Simulation summary

When R3m-phase InGaZnO4 doped on the Ga site at V/(V + Ga) = 11.1 at.% (1.4×10²¹ V atoms/cm³) (crystal with Ga and Zn in separate layers, periodic array of neutral dopants, at the undoped r2SCAN lattice, site symmetry m, no spin-orbit coupling) is calculated with TASK on r²SCAN geometries (remark: not checked against measurements; another form is close in energy, and other methods may prefer it), the calculated mean energy of the majority-spin V d level in the gap (above the valence band edge) is 2.15 eV, the calculated bottom of the majority-spin V d level in the gap (above the valence band edge) is 2.13 eV, the calculated top of the majority-spin V d level in the gap (above the valence band edge) is 2.16 eV, the filling of the majority-spin V d level in the gap is 100 % and the share on V of the majority-spin V d level in the gap is 83 %.